| crystal | symmetry | system | method | electron affinity [eV] |
|---|---|---|---|---|
| SrZrSe3 | Pnma, No. 62 | (0 1 0) facet, film 7.9 angstroms in thickness | DFT-PBEsol | 4.14 |
| ordered Rb0.8K0.2F | I4/m, No. 87 | (0 0 1) facet, film 11.1 angstroms in thickness | DFT-PBEsol | 0.69 |